DFT results

Compound & Symmetry & System & Method & Energy of formation [eV/atom] \\
\hline
CsZr2Se6 & Immm & - & r2SCAN+rVV10 & -1.38 \\
ordered Hf0.7Ti0.3O2 & P2/c, monoclinic & - & hybrid DFT (HSE06) & -3.48 \\
Mn3NiBi3 & R3m & - & DFT (r2SCAN) & -0.07 \\
NiMo2O6 & Pbcn & - & hybrid DFT (HSE06) & -1.80 \\
TiSCl & I-4m2, tetragonal & - & DFT (r2SCAN) & -1.75 \\
cubic double perovskite Sr2MgTeO6 & Fm-3m & - & DFT (r2SCAN) & -2.54 \\
Gd2RhPd3Sn2 & Pn-3m, cubic & - & DFT-PBE & -0.78 \\
Lu3SeI7 & P3m1, trigonal & - & rev-vdW-DF2 & -1.40 \\
Ba2N & R-3m, rhombohedral & - & rev-vdW-DF2 & -0.57 \\
KNaTa2O6 & R3 & - & DFT (r2SCAN) & -2.86 \\
Cs2ZrF6 & Fm-3m & - & DFT-PBE & -3.41 \\
Ta3Ni2C3 & I4/mmm & - & DFT (r2SCAN) & -0.47 \\
Sc3TiAs2S2 & P4/mmm, tetragonal & - & DFT (r2SCAN) & -1.69 \\
NaPS3 & P2_1, monoclinic & - & hybrid DFT (HSE06) & -0.64 \\
MnGa2 & I4/mmm & - & DFT (r2SCAN) & -0.04 \\
KSrSb & Pnma, orthorhombic & - & r2SCANh & -1.02 \\
CrRuIrGe & F-43m, cubic & - & DFT-PBE & -0.12 \\
In6RhCl3 & R-3c, rhombohedral & - & r2SCAN+rVV10 & -0.55 \\
LuHfSn4 & I41md & - & DFT (r2SCAN) & -0.36 \\
Mn2CoZnC & P4/mmm, tetragonal & - & DFT-PBE & -0.02 \\
AcAu2 & I4/mmm, tetragonal & - & DFT (r2SCAN) & -0.80 \\
ScTiFe2Co2 & Imm2, orthorhombic & - & DFT-PBE & -0.30 \\
HfZrN2 & R-3m & - & DFT (r2SCAN) & -1.92 \\
Ca2ZnGe & Fm-3m, cubic & - & DFT (r2SCAN) & -0.51 \\
LaTiAsO & P4/nmm, tetragonal & - & DFT (r2SCAN) & -2.26 \\
W7In & P4/mmm, tetragonal & NM calculation & DFT (r2SCAN) & 0.28 \\
NaYCl4 & P2/m, monoclinic & - & r2SCAN+rVV10 & -2.50 \\
BaHgO2 & R-3m, rhombohedral & - & r2SCANh & -1.77 \\
K2NaVF6 & Fm-3m, cubic & - & DFT (r2SCAN) & -3.22 \\
Bi4CdTe7 & P-3m1 & - & r2SCAN+rVV10 & -0.30 \\
DyNiB4 & Cmmm, orthorhombic & - & DFT-PBE & -0.54 \\
Cu3TiO4 & Pnnm, orthorhombic & - & DFT (r2SCAN) & -1.60 \\